PBE0-D3(BJ)/SMD//B3LYP-D4 gives the aqueous cleavage of the Si-N bond of Si(NH2)3-NH2 (a cluster model of silicon nitride) by OH⁻ (6 further explicit waters, etchant at 1 mol/L, associative path) (remark: this method missed its lab check) a Gibbs free energy of the reactant complex relative to the separated reactants at 25 °C of 9.8 kJ/mol, a ΔG of TS1 for Si-O bond formation at 25 °C with respect to the separate reactants of 50.7 kJ/mol, a Gibbs free energy of the first intermediate (adduct) relative to the separated reactants at 25 °C of 23.0 kJ/mol, a Gibbs free energy of the second intermediate (adduct) relative to the separated reactants at 25 °C of 1.0 kJ/mol, a ΔG(INT3, adduct) vs. separated reactants at 25 °C of 5.4 kJ/mol and a relative free energy of the product complex (PC) at 25 °C, with the sum of the isolated reactants set to zero of -53.3 kJ/mol. PBEsol on HSE06 geometries gives the C-La pair (C_O–La_Hf) in monoclinic hafnium oxide (charge +2, spin 1/2, on the O site with 3 Hf at a mean 2.08 Å, about C1 symmetry, nucleus: C with 2 O at 1.40 to 1.42 Å and 2 Hf at 2.37 to 2.47 Å, part of the defect and with the most spin) a carbon-13 contact hyperfine coupling of 67.3 MHz, an axial component b of the carbon-13 hyperfine tensor (A∥ = a + 2b) of 58.7 MHz and a site spin magnetisation (Voronoi-cell integration) of 0.552 electrons. LAK on r2SCAN geometries gives a Ga atom (with a share of the trapped electrons; neighbours O at 1.87, 1.90 and 1.93 Å; nearest metal Zn at 2.43 Å; 4.28 Å from the defect) at an O vacancy holding one H (charge -1; as H on metal; the missing O was bonded to 1 Ga and 3 Zn; nearest metals Zn at 1.7 Å, Zn at 1.9 Å, Ga at 2.2 Å, Zn at 2.6 Å and Ga at 3.2 Å) in Ga-Zn-O in the amorphous phase (Ga:Zn at. ratio 1:1) (remark: such values missed their lab check; a learned potential made the glass; metals trap two of the electrons) a NQCC C_Q for Ga-71 of -24.1 MHz and a quadrupolar asymmetry of 0.46. PBE0-D3(BJ)//ωB97X-D3(BJ) predicts that the abstraction VOCl₃(g) + SiCl₃(g) → VOCl₂(g) + SiCl₄(g) (remark: the same calculation in ωB97M-V missed its lab check on transition metals' reaction enthalpies) has a ΔH of reaction at 298 K of -138.0 kJ/mol. transition-state theory with Eckart tunneling on ωB97M-V//ωB97X-D3(BJ) predicts that the gas-phase protolysis Rh(CH2CHCHCH2)Cp + HBr → Rh(CH2CHCHCH2)Br + CpH (remark: this method missed its lab check on rates) has a common logarithm of the high-pressure limiting rate coefficient in cm³ molecule⁻¹ s⁻¹ at 100 °C of -25.4, a common logarithm of the high-pressure limiting rate coefficient in cm³ molecule⁻¹ s⁻¹ at 200 °C of -23.0, a common logarithm of the high-pressure limiting rate coefficient in cm³ molecule⁻¹ s⁻¹ at 300 °C of -21.3 and a common logarithm of the high-pressure limiting rate coefficient in cm³ molecule⁻¹ s⁻¹ at 400 °C of -20.2. LAK on r2SCAN geometries predicts that a Ga atom (bonded to 4 O; to 5 O without the defect; 2.15 Å from the defect) at an O vacancy (charge 0; the missing O was bonded to 2 In, 1 Ga and 1 Zn; nearest metals In at 1.7 Å, Zn at 1.9 Å, Ga at 2.1 Å, In at 2.7 Å and Zn at 3.7 Å) in amorphous In-Ga-Zn oxide (In:Ga:Zn = 2:1:3) (remark: such values missed their lab check; a learned potential made the glass) has a NQCC C_Q for Ga-71 of 24.6 MHz. optB86b-vdW on r2SCAN geometries predicts that Au replacing Nb in niobium disilicide (No. 180) (remark: not checked against measurements) has an Au impurity formation energy, referenced to bulk Au and bulk Nb of 3.40 eV. HSE06 hybrid DFT predicts that the Ta-H pair (Ta_Hf–Hᵢ) in ordered Hf₀.₅Zr₀.₅O₂ (No. 7) (overall spin moment 0 μB when the defect charge is -2, 1 μB when it is -3) (remark: the host also self-traps holes; such energies were too low in their lab check) has an E_em^vert (h⁺ capture, initial q = -3) of 4.36 eV. HSE06 hybrid DFT predicts that Ta replacing Si in zinc-blende Si₀.₅Ge₀.₅ (an ordered alloy, charge 0, spin 1/2, about D2d symmetry, nucleus: Ta with 4 Ge at 2.53 Å, part of the defect and with the most spin) (remark: transition-metal guests' couplings missed their lab check; much of the isotropic part may be the PAW potential's error; the PAW potential made test molecules' isotropic parts too large; the orbital term is left out, and may be large; the isotropic part lacks core polarization; in a test radical the isotropic part was over 25% off the all-electron value) has an isotropic hyperfine coupling constant of ¹⁸¹Ta of -113 MHz. HSE06 (partly with r2SCAN force constants) + T-matrix and Boltzmann transport predicts that Cl on O's site in α-Ga2O3 (R-3c) (charge +1, no free-carrier scattering, 1e20 defects/cm³) (remark: the same calculation in r2SCAN missed its lab check on dopants that give free carriers; the defect's scattering is probably a little low) has an in-plane (⊥ c) lattice thermal conductivity at 300 K of 12.9 W/m-K and a c-axis lattice thermal conductivity κ_L at 300 K of 14.2 W/m-K. transition-state theory on r2SCAN+rVV10 gives a single Bi adatom at a B step (with a triangular microfacet) of Ag(111) (remark: this method missed its lab check on barriers) a Γ_edge per path for hops along the step foot at 25 °C of 340000 s⁻¹, a Γ_edge per path for hops along the step foot at 100 °C of 6.9e+06 s⁻¹, a Γ_edge per path for hops along the step foot at 250 °C of 2.1e+08 s⁻¹ and a Γ_edge per path for hops along the step foot at 400 °C of 1.4e+09 s⁻¹. PBEsol on HSE06 geometries gives Na replacing In in indium phosphide (charge -1, spin 1/2, about C3v symmetry, nucleus: Na with 4 P at 2.66 to 2.79 Å, part of the defect, 2.79 Å from the atom with the most spin) (remark: the isotropic part lacks core polarization) an isotropic part of the sodium-23 hyperfine tensor of -1.50 MHz and an anisotropic ²³Na hyperfine constant b (A∥ = a + 2b) of 4.99 MHz. B3LYP-D4/C-PCM gives the second transition state in the aqueous cleavage of the Ge-N bond of GeF3-NHGe(OH)3 (a cluster model of the oxidised surface of a nitride of Ge) by HF2⁻ (3 further explicit waters, etchant at 1 mol/L, associative path; at this point: 3 H transfers) a Ge-N bond distance (bond to the leaving group) of 1.822 Å and a modulus of the imaginary frequency ω_i of 533 cm⁻¹. r2SCAN meta-GGA gives the Ge–vacancy pair moving on the Si sublattice in 3C-silicon carbide (No. 216) (path: the lowest for long-range travel, charge -1) (remark: a change of spin could lower the barrier; not checked against measurements) a migration energy of 3.70 eV. r2SCAN+rVV10//rev-vdW-DF2 predicts that the reaction Hf(CH3)(NH3)Cp2* → Hf(CH3)(NH2)Cp2* + H* on Hf/N-terminated HfN(100) (remark: the same calculation in rev-vdW-DF2 missed its lab check) has an activation energy (E_a) relative to the adsorbed reactant state of 0.72 eV. HSE06 hybrid DFT predicts that the Sb-vacancy pair (Sb_Sn–V_Sn) in rutile tin dioxide (No. 136) (charge -2, spin 1/2, about C1 symmetry, nucleus: Sn with 6 O at 2.04 to 2.09 Å, 3.98 Å from the atom with the most spin) (remark: not fully relaxed; the isotropic part lacks core polarization) has an A(¹¹⁹Sn) principal value (smallest in magnitude) of 19.8 MHz, an intermediate-magnitude principal value of the ¹¹⁹Sn hyperfine tensor of 20.6 MHz and a largest-magnitude ¹¹⁹Sn A-tensor principal component of 21.0 MHz. PBE0-D3(BJ)/SMD//B3LYP-D4 predicts that NH₄⁺-assisted cleavage by F⁻ of the Si–O bond in a Si(OSiH₃)₃-OSiH₃ cluster representing SiO₂ in water (associative route in 1 M pre-associated etchant with 3 extra explicit solvent waters) (remark: this method missed its lab check) has a Gibbs free energy of the reactant complex relative to the separated reactants at 25 °C of 35.3 kJ/mol, a ΔG of TS1 for Si-F bond formation at 25 °C with respect to the separate reactants of 54.0 kJ/mol, a G_rel of the intermediate (adduct, 25 °C, separated reactants as reference) of 36.8 kJ/mol, a Gibbs energy at 25 °C of the second transition state, where the silicon–oxygen bond breaks, referenced to infinitely separated reactants of 82.6 kJ/mol and a relative free energy of the product complex (PC) at 25 °C, with the sum of the isolated reactants set to zero of 47.9 kJ/mol. HSE06 hybrid DFT predicts that the B-Sn pair (B_C–Sn_C) in diamond (carbon) (lowest formation energy configuration for each q) has a hydrostatic strain-induced shift in formation energy for charge state q = +1 at ΔV/V = -1.5%, with E_F at the valence band maximum of 732 meV, a hydrostatic strain-induced shift in formation energy for charge state q = +1 at ΔV/V = +1.5%, with E_F at the valence band maximum of -717 meV, a formation energy shift for q = +1 at E_F = E_V under -2% in-plane biaxial strain on (001), energetically preferred orientation of 1814 meV, a formation energy shift for q = +1 at E_F = E_V under +2% in-plane biaxial strain on (001), energetically preferred orientation of -1467 meV, a strain-induced shift in formation energy for the lowest-energy defect orientation, uniaxial stress along [110], -1% strain, q = +1, E_F = E_VBM of 387 meV and a strain-induced shift in formation energy for the lowest-energy defect orientation, uniaxial stress along [110], +1% strain, q = +1, E_F = E_VBM of -426 meV. r2SCAN meta-GGA predicts that CoAl (Pm-3m) (under a constant hydrostatic pressure of 4 GPa, in tension along [100], other stresses relaxed, stress and strain counted from the hydrostatic state) (remark: run without spin, though a magnetic state lies lower at the highest stress; past the first instability in r2SCAN) has a separation of the neighboring cobalt atoms pulled apart most under tensile loading to 27.5% strain of 3.572 Å, a separation of the neighboring cobalt atoms pulled apart most under tensile loading to 30% strain of 3.642 Å, a separation of the neighboring cobalt atoms pulled apart most under tensile loading to 32.5% strain of 3.712 Å, a separation of the neighboring cobalt atoms pulled apart most under tensile loading to 35% strain of 3.783 Å, a separation of the neighboring cobalt atoms pulled apart most under tensile loading to 37.5% strain of 3.853 Å and a separation of the neighboring cobalt atoms pulled apart most under tensile loading to 40% strain of 3.923 Å. r2SCAN meta-GGA gives interstitial S in TiAlN₂ (titanium aluminum nitride) (No. 141) (S replaces N and the displaced N goes off-lattice (lowest-energy site), neighbours 3 Al/3 Ti/2 N) a smallest ħω of the three localized S modes in a rigid host lattice of 49 meV, a S vibrational energy ħω (middle of three modes, frozen host lattice) of 52 meV and an energy of the highest of the three local vibrational modes of S in a frozen host lattice of 58 meV. LAK with a full core hole on r2SCAN geometries predicts that an O atom (neighbours Ga at 1.84 Å (which has 4 O), Ga at 1.90 Å (5 O), In at 2.15 Å (5 O)) in In-Ga-O in the amorphous phase (In:Ga at. ratio 1:5) (no defects, quench #8, broadening = 1 eV, energy calibrated to expt. ZnO peak) (remark: not checked against measurements; a learned potential made the glass) has an absolute height of the 1st of 4 peaks in the oxygen K-edge absorption spectrum of 1.09 Mb, an O K-edge XAS peak cross-section (peak 2 of 4) of 0.64 Mb, an O K-edge NEXAFS cross section at the 3rd of 4 maxima of 0.79 Mb and an oxygen K-edge X-ray absorption cross section at peak 4 of 4 of 0.52 Mb. r2SCAN+rVV10 predicts that an O atom (in C3H7O; bonded to C, and to 3 Ta of the surface) of reacted iPrOH (split into C3H7O (on Ta) and H (on Ta)) on clean Ta(110) surface (at a coverage of 0.81/nm²) (remark: other products may be lower) has a bond length d(O-C) of 1.49 Å, a closest O–Ta contact distance to the surface of 2.16 Å, a d_max(O–Ta_surf) of 2.23 Å and a height relative to the topmost heavy atom of the surface before adsorption of 1.4 Å. PBE0-D3(BJ)//ωB97X-D3(BJ) predicts that the gas-phase dissociative electron attachment e⁻ + TeH(hmds) → Te(hmds) + H⁻ (hmds: bis(trimethylsilyl)amido) (remark: not checked against measurements) has a thermochemical reaction threshold ΔE(0 K) of 1.90 eV. HSE06 ΔSCF on r2SCAN+rVV10 geometries gives a Cl atom (bonded to Si of the surface) of reacted BCl3 (split into CH3BCl2 (with CH3 from the slab, with no bond to the surface) and Cl (on Si)) on amorphous SiO2 with 2.1 OSiMe3 and 2.1 OH per nm² (coverage 0.69 per nm²) (remark: its lab check passed, but had no case like this; one small patch, and a learned potential made the glass; the surface is metastable, as it has a lower form; other products may be lower) a Cl 2p3/2 binding energy (referenced to the vacuum level of the adsorbate-free surface, calibrated to one measured line) of 204.55 eV. DD-r2SCAN predicts that the Si-Ti pair (Si_Hf–Ti_Hf) in zircon-type hafnium silicate (lowest formation energy configuration for each q) (remark: not checked against measurements) has a relaxation volume for q = +1, E_F at the VBM of -16.9 Å3 and a V_rel (q = +1, E_F = CBM) of -13.0 Å3. HSE06 on r2SCAN geometries gives an O atom (bonded to 4 Zn; 2.84 Å from the defect) at an O vacancy holding one H (charge -1; as H on metal; the missing O was bonded to 2 In and 2 Zn; nearest metals Zn at 1.9 Å, In at 1.9 Å, Zn at 2.1 Å, In at 2.4 Å and Zn at 2.7 Å) in In-Zn-O in the amorphous phase (In:Zn at. ratio 1:3) (remark: such values missed their lab check; a learned potential made the glass; it may ionize in a larger cell; metals trap two of the electrons, and in HSE06 such forms are almost never as stable as charge +1) a ¹⁷O quadrupole coupling C_Q (eQV_zz/h) of 4.39 MHz. r2SCAN on HSE06 geometries predicts that Os on Al's site in α-Al2O3 (R-3c) (charge +3, spin 1, about C1 symmetry, nucleus: O with 1 Os at 1.83 Å and 3 Al at 1.93 to 2.17 Å, 1.83 Å from the atom with the most spin) has a site spin magnetisation (Voronoi-cell integration) of 0.106 electrons. r2SCAN meta-GGA gives an In atom (bonded to 5 O; 3.87 Å from the defect) at an O vacancy (charge +2; the missing O was bonded to 2 In and 1 Zn; nearest metals In at 2.4 Å, Zn at 2.5 Å, In at 2.6 Å, In at 3.3 Å and In at 3.6 Å) in a-InGaZnO (In:Ga:Zn = 10:1:1) (remark: such values missed their lab check, which had only other elements; a learned potential made the glass; the structure isn't a minimum in HSE06; includes a lasting rearrangement of the glass) a ¹¹⁵In C_Q of 275 MHz and a quadrupolar asymmetry of 0.65. HSE06 on r2SCAN geometries predicts that an H atom (neighbours In at 1.91 Å (which has 5 O), In at 1.99 Å (5 O); nearest O at 2.70 and 2.75 Å) at an O vacancy holding two H (charge +2; as one H on metal and a hydroxyl; the missing O was bonded to 3 In; nearest metals In at 1.9 Å, In at 2.3 Å, In at 2.7 Å, Zn at 3.3 Å and Zn at 3.4 Å) in amorphous In-Zn oxide (In:Zn = 1:1) (remark: such values missed their lab check, which had only other elements; a learned potential made the glass; includes a lasting rearrangement of the glass) has a C_Q(²H) of 0.061 MHz and a quadrupolar asymmetry of 0.05. r2SCAN meta-GGA predicts that interstitial Fe at the 30° Shockley partial in Ge (Fd-3m) (Burgers vector 1/6⟨112⟩, line along ⟨110⟩, glide plane (111), core structure: glide set, with its core atoms paired along the line, one defect per 16.1 Å of line) (remark: this method missed its lab check in Si) has an E_b to the dislocation (E_b > 0 attractive), E_F at midgap, q_core = -1, q_bulk = +1 of 0.46 eV and a defect–dislocation binding energy for q = 0, positive for attraction of 0.79 eV. ωB97X-D3(BJ) gives the gas-phase ligand exchange Ru(acac)2(CO)2 + AlCl3 → Ru(acac)Cl(CO)2 + Al(acac)Cl2 (acac: acetylacetonate) a r(Ru–Cl) for the bond formed in the first product of 2.31 Å, a BO_Mayer(Ru–Cl) of the new bond in product 1 of 1.01, a partial atomic charge (Hirshfeld) on Ru in product 1 of 0.46 e, an interatomic distance R(Al-O) of the newly created bond in the second product of 1.80 Å, a MBO(Al–O) for the new bond in the second product of 1.56 and a q_Hirshfeld(Al) in product 2 of 0.47 e. DD-RSH-CAM gives W replacing Bi in tellurobismuthite (bismuth telluride) (remark: a charge may not be stable; this method missed its lab check) a highest stable charge state of 1 e and a lowest stable charge state of 0.00 e.